Calculations on the band of the Si-O stretch of OH bonded to Hf and Si (one mode per cell) at the reacting site before the step O-HfCl3* + tBuOH → O-HfCl2(OtBu)* + HCl (earlier: HfCl4 binds at O-H and loses Cl as HCl) on α-cristobalite SiO2(101) with 4.9 single silanols per nm² (1.6 nm² cell) with r²SCAN+rVV10 yield an average bond length for the stretching mode of 1.675 Å and a Cartesian IFC between the bonded atoms in the bond direction of 18.7 eV/Å².
With r²SCAN+rVV10, we obtain for the band of the Ga-F stretch of F bonded to Ga and W (mixed with the Zn-O stretch of OH bonded to two Zn; one mode per cell) at the reacting site before the step O-H* + O-WF5* → (O)2WF4* + HF (earlier: WF6 binds at O-H and loses F as HF) on amorphous InGaZnO4 with 6.9 OH per nm² (1.2 nm² cell) (remark: one small patch, and a learned potential made the glass) an average bond length for the stretching mode of 1.948 Å and a Cartesian IFC between the bonded atoms in the bond direction of 6.1 eV/Å².
Calculations on the band of the C-H stretch of CH3 bonded to Al and Ru (the higher in wavenumber of 2 such; one mode per cell) at the reacting site after the step AlMe3 → AlMe2* + Me* on Ru(0001), with a quarter layer of O in hcp hollows (2×2) (1.0 nm² cell) with rev-vdW-DF2 (remark: the product may have lower forms) yield an average bond length for the stretching mode of 1.107 Å.
With rev-vdW-DF2, we obtain for the band of the antisymmetric C-H stretch of CH3 bonded to N (the higher in wavenumber of 2 such; 3 modes per cell) at the reacting site after the step O-H* + Hf(NMe2)4 → O-Hf(NMe2)3* + HNMe2 on β-Si3N4(0001) with 6.0 OH and 6.0 NH per nm² (1.5 nm² cell) (remark: the product may have lower forms) an average bond length for the stretching mode of 1.101 Å.
Calculations on the band of the Ge-H stretch of GeH bonded to Ge and two Si (one mode per cell) at the reacting site after the step SiH2* → SiH* + H* (bridging neighbouring atoms of two dimers in one row (Ge and Ge)) on otherwise clean Si(001)-2×1, with its top layer of Ge (2.4 nm² cell) with rev-vdW-DF2 (remark: the product may have lower forms) yield an average bond length for the stretching mode of 1.557 Å.
With rev-vdW-DF2, we obtain for the band of the Si-C stretch of CH3 bonded to Si (one mode per cell) at the reacting site before the step Cl* + SiMe3* → SiMe3Cl (earlier: SiMe3Cl dissociates at its bond to Cl) on bare Mo(110) (1.1 nm² cell) an average bond length for the stretching mode of 1.906 Å.
Calculations on the band of the N-C stretch of CH2 bonded to C and N (2 modes per cell) at the reacting site after the step Hf(NEtMe)4 → Hf(NEtMe)3* + NEtMe* on clean germanium (100) surface with p(2×2) dimer buckling (1.3 nm² cell) with r²SCAN+rVV10 (remark: the product may have lower forms) yield an average bond length for the stretching mode of 1.490 Å, a Cartesian IFC between the bonded atoms in the bond direction of 14.5 eV/Å² and a relative contribution of the named vibration to the band of 48 %.
Calculations on the band of the O-H stretch of hydrogen-bonded OH bonded to two Hf (the lower in wavenumber of 2 such; one mode per cell) at the reacting site after the step O-H* + O-HfCl3* → (O)2HfCl2* + HCl (earlier: HfCl4 binds at O-H and loses Cl as HCl) on a-HfO2 terminated by OH at an areal density of 6.7 nm⁻² (1.2 nm² cell) with rev-vdW-DF2 (remark: one small patch, and a learned potential made the glass; the product may have lower forms) yield an average bond length for the stretching mode of 0.986 Å.
Calculations on the band of the In-O stretch of O bonded to In and Mo (mixed with the Mo-Cl stretch of Cl bonded to Mo; one mode per cell) at the reacting site after the step O-H* + MoO2Cl2 → O-MoO2Cl* + HCl on hydroxylated bixbyite In2O3(111), with 3.4 bridging OH per nm² (1.8 nm² cell) with DFT-PBEsol (remark: the product may have lower forms) yield an average bond length for the stretching mode of 2.320 Å.
Calculations on the band of the symmetric Si-B stretch of BH2 bonded to two Si (one mode per cell) at the reacting site after the step B2H6(g) → BH3* + BH3(g) (at the two atoms of one dimer (bare Si and bare Si)) on otherwise H-terminated Si0.25Ge0.75(001)-(2×1) (2.5 nm² cell) with r²SCAN+rVV10 (remark: the product may have lower forms) yield an average bond length for the stretching mode of 2.059 Å and a Cartesian IFC between the bonded atoms in the bond direction of 7.6 eV/Å².